Simulation summary

| formula | symmetry | theory | result |
|---|---|---|---|
| SrSnO$_3$ | P2$_1$/c, #14 | r2SCAN | heat of formation -2.41 eV per atom |
| AgCdPuO$_5$ | C2/c, #15 | r2SCAN+U | total magnetic moment per atom 0.00 μB/atom |
| Ac$_2$SnAt$_2$ | R$\bar{3}$m, #166 | r2SCAN+rVV10 | mean Ac Bader volume 29.7 Å3; mean Sn Bader volume 50.4 Å3; mean At Bader volume 58.5 Å3 |
| SrPdP$_6$ | C2/m, #12 | HSE06 | computed bandgap 0.53 eV |
| NiNbO$_4$ | P2/c, #13 | r2SCAN+U | heat of formation -2.09 eV per atom |
| Sc12Mn5C15 | P-62m | r2SCAN | heat of formation -0.46 eV per atom |
| Sc$_6$AgAu$_5$ | Cmmm, #65 | r2SCAN | average QTAIM charge of Sc 1.64 e; average QTAIM charge of Ag -1.10 e; average QTAIM charge of Au -1.75 e |
| Sr$_2$MgPt$_2$Sn$_3$ | Cm, #8 | r2SCAN | optical absorption per unit volume of a small spherical particle in water between 400 and 700 nm 18 μm²/μm³; optical absorption per unit volume of a small spherical particle in water between 700 and 1350 nm 6.9 μm²/μm³ |